Simulation summary

Ge2O3 in R-3 | r2SCAN | mean atomic volume: 13.9 Å³ per atom
TiFePt2 in I4/mmm | r2SCAN | mean atomic volume: 14.4 Å³ per atom
BaSrCoUO6 in P-1 | r2SCAN+U | energy of the next band above the CBM at the same k-point, relative to the CBM: 0.00 eV | minimum interband spacing to the next-higher band over near-edge electron states: 0.00 eV | energy separation between the CBM and the opposite-spin conduction band edge: 0.00 eV | m_h* along the lightest direction: 1.22 m_e | largest principal effective mass of holes: 3.25 m_e | separation ΔE between the top valence band and the next lower band at the hole band edge: 0.01 eV
Ba4O3 in R-3m, (01-18) surface | r2SCAN+rVV10 | surface energy: 0.43 J/m^2
FeOCl-type TiOCl in Pmmn, (001) surface | r2SCAN | surface energy: 0.03 J/m^2
BaLuCdPSe2 in Cmcm | r2SCAN+rVV10 | modulus of elasticity in shear: 33 GPa | E-modulus: 81 GPa
Ir4Ga in I4/mmm | PBEsol | calculated density: 19.92 g cm⁻³ | ΔE vs. competing phases: 68 meV/atom | N(E_F): 0.67 per eV per atom
ScCuSb in F-43m, compare: mixture | LDA | DFT-LDA bandgap E_g: 0.00 eV
Ga7RhTi8O28 in P1 | r2SCAN | bulk modulus B_0: 120 GPa
W4BeB4 in Cmcm, (151) face | PBEsol | surface energy: 2.59 J/m^2
Ta3B4 in Immm | r2SCAN | magnetization M: 0.00 μB per atom
hollandite-type BaTi6O12 in I4/m, (110) face | r2SCAN | r2SCAN molecular adsorption energy of H2: -0.09 eV
Sc2Co3Si5 in C2/c, (11-1) surface | r2SCAN | work function: 4.30 eV
MgB2N2 in R-3m, neutral N vacancy, N-rich | r2SCAN | ΔE_f: 6.02 eV
TaFeIr2Al2 in P-3m1 | r2SCAN | spin polarization of the current (negative for minority spin): 0.00 % | min. plasma freq. over all directions: 2.85 eV | largest plasma energy ħω_p along any direction: 3.02 eV | ρλ: 20.5 10⁻¹⁶ Ω m² | resistivity times electron mean free path along the axis where the product is smallest: 19.8 10⁻¹⁶ Ω m² | product of bulk resistivity and mean free path along the least favourable axis: 22.2 10⁻¹⁶ Ω m²
ordered Ga0.25Al0.75Sb in R3m | HSE06 | theoretical bandgap energy: 1.32 eV
Dy2ScAlO6 in P21/c, neutral missing O atom, O-rich chemical potentials | r2SCAN | ΔE_f: 7.12 eV
Bi2O3 (bismuth oxide) in P-421c | r2SCAN | shallow-donor binding energy in the hydrogenic effective-mass approximation: 5.9 meV | donor Bohr radius: 37.8 Å | total (electronic + ionic) dielectric constant ε_0 for screening of a point charge: 33.0
Na2Cr2O7 (sodium dichromate) in P-3, (11-20) face | HSE06, as a correction to r2SCAN+rVV10 (remark: the crystal distorts in a learned potential) | HSE06-calculated ionization energy (IE): 7.98 eV | EA (HSE06, most stable surface): 5.11 eV
BaZn3(NH2)3ClF4 in P1 | derived from HSE06, and from the study of self-trapping (r2SCAN, with the carrier's self-interaction removed), with any spin-orbit correction | theoretical bandgap with any SOC correction, minus the depth of the hole polaron level: 2.08 eV
Au2Ta12N11 in P63/mmc | r2SCAN | calculated density: 15.63 g cm⁻³ | ΔE vs. competing phases: 46 meV/atom | N(E_F): 0.07 per eV per atom
In3Mo2S7 in P-6 | optB86b-vdW | theoretical bandgap energy: 1.00 eV
Mg18Ni8ZnGaSb8Te12 in Pm | r2SCAN | theoretical bandgap energy: 0.00 eV
Cs4Ca3As2S2 in Cccm, (100) face | HSE06, as a correction to r2SCAN+rVV10 | HSE06-calculated ionization energy (IE): 2.79 eV | EA (HSE06, most stable surface): 0.10 eV